BEEF-vdW predicts that CsKNaSb in R3m, no. 160 has a total magnetic moment per atom of 0.00 μB/atom.
r²SCAN gives CoIrGe2 in P21/m an atomic volume of 14.4 Å^3/atom.
HSE06 predicts that Cl2F9Mg2Rb3 in I4/mmm, no. 139 has a calculated band-gap energy of 5.17 eV.
r²SCAN predicts that CuGaV in Cmcm, no. 63 (treated as non-magnetic) has an atomic volume of 13.0 Å^3/atom.